{"formula": "the gas-phase dissociation ZnMe2(OMe2) → ZnMe(OMe2) + CH3", "xc": "ωB97M-V//ωB97X-D3(BJ)", "remark": "not checked against measurements", "bond dissociation energy at 0 K [eV]": 3.25}
{"formula": "IrH⁺ + PF3 dissociation channel of isolated IrH(PF3)⁺", "xc": "ωB97M-V//ωB97X-D3(BJ)", "remark": "not checked against measurements; includes a large, rough spin-orbit shift", "0 K dissociation energy [eV]": 3.02}